Computed values

r²SCAN+rVV10//rev-vdW-DF2 gives the N(CH3)2* adlayer on C49-TiSi2(021) (Si termination, a < c < b) (slab cell with a surface area of 1.36 nm²) (remark: not checked against measurements; the surface itself rearranges; may be far too high, as forms that rebuild the surface were set aside) a coverage-dependent average formation energy per adsorbate, θ = 6.6 nm⁻², relative to CH4, NH3 and H2 in the gas phase of 2.03 eV and a coverage-dependent average formation energy per adsorbate, θ = 7.4 nm⁻², relative to CH4, NH3 and H2 in the gas phase of 2.40 eV. optB88-vdW//rev-vdW-DF2 predicts that an adlayer of Cp on Si-terminated MnP-type RhSi(011) (axes b < a < c) (slab cell with a surface area of 1.58 nm²) (remark: not checked against measurements) has a ΔEf per adsorbate at 5.1 nm^-2 vs. CH4(g) and H2(g), mean of 5.42 eV. optB88-vdW//rev-vdW-DF2 gives an adlayer of acac on Si-terminated IrSi(011) (axes b < a < c) (1.57 nm² cell, acac: acetylacetonate) (remark: not checked against measurements) a coverage-dependent average formation energy per adsorbate, θ = 0.6 nm⁻², relative to CH4, H2O and H2 in the gas phase of 3.43 eV, a coverage-dependent average formation energy per adsorbate, θ = 1.3 nm⁻², relative to CH4, H2O and H2 in the gas phase of 3.39 eV, a coverage-dependent average formation energy per adsorbate, θ = 1.9 nm⁻², relative to CH4, H2O and H2 in the gas phase of 3.29 eV, a coverage-dependent average formation energy per adsorbate, θ = 2.5 nm⁻², relative to CH4, H2O and H2 in the gas phase of 3.29 eV, a coverage-dependent average formation energy per adsorbate, θ = 3.2 nm⁻², relative to CH4, H2O and H2 in the gas phase of 3.78 eV and a coverage-dependent average formation energy per adsorbate, θ = 5.1 nm⁻², relative to CH4, H2O and H2 in the gas phase of 4.41 eV. r²SCAN+rVV10//rev-vdW-DF2 gives the CN-covered N-terminated ε-TaN(10-11) surface (slab cell with a surface area of 1.12 nm²) (remark: not checked against measurements; lies above a mixture of thinner and denser layers in rev-vdW-DF2) a coverage-dependent average formation energy per adsorbate, θ = 8.9 nm⁻², relative to CH4, NH3 and H2 in the gas phase of 2.47 eV. r²SCAN+rVV10//rev-vdW-DF2 predicts that an adlayer of CHC on Co/Si-terminated CoSi(100) (1.17 nm² cell) (remark: not checked against measurements; the surface itself rearranges; the slab's lower magnetic state isn't used) has a ΔEf per adsorbate at 6.0 nm^-2 vs. CH4(g) and H2(g), mean of 3.56 eV, a ΔEf per adsorbate at 6.8 nm^-2 vs. CH4(g) and H2(g), mean of 3.62 eV, a ΔEf per adsorbate at 7.7 nm^-2 vs. CH4(g) and H2(g), mean of 3.74 eV, a ΔEf per adsorbate at 9.4 nm^-2 vs. CH4(g) and H2(g), mean of 3.99 eV and a ΔEf per adsorbate at 10.2 nm^-2 vs. CH4(g) and H2(g), mean of 4.04 eV. r²SCAN+rVV10//rev-vdW-DF2 predicts that CH2CHCH2 on Ni-terminated delta-Ni2Si(100), cell setting b < a < c (slab cell with a surface area of 1.05 nm²) (remark: not checked against measurements) has a ΔEf per adsorbate at 6.7 nm^-2 vs. CH4(g) and H2(g), mean of 3.25 eV. r²SCAN+rVV10//rev-vdW-DF2 predicts that CN-covered Co(0001) (slab cell with a surface area of 0.85 nm²) (remark: not checked against measurements; at best metastable in rev-vdW-DF2; its magnetic state may differ from rev-vdW-DF2's) has a coverage-dependent average formation energy per adsorbate, θ = 10.6 nm⁻², relative to CH4, NH3 and H2 in the gas phase of 3.07 eV and a coverage-dependent average formation energy per adsorbate, θ = 11.8 nm⁻², relative to CH4, NH3 and H2 in the gas phase of 3.27 eV. optB88-vdW//rev-vdW-DF2 predicts that an adlayer of atomic Al on Al-terminated θ-CuAl2(001) (slab cell with a surface area of 1.46 nm²) (remark: not checked against measurements; lies above a mixture of thinner and denser layers in rev-vdW-DF2) has a mean formation energy per adsorbate under Al-rich conditions (μ_Al of the bulk solid) at 2.7 nm⁻² of 0.06 eV, a mean formation energy per adsorbate under Al-rich conditions (μ_Al of the bulk solid) at 5.5 nm⁻² of 0.02 eV and a mean formation energy per adsorbate under Al-rich conditions (μ_Al of the bulk solid) at 8.2 nm⁻² of -0.02 eV.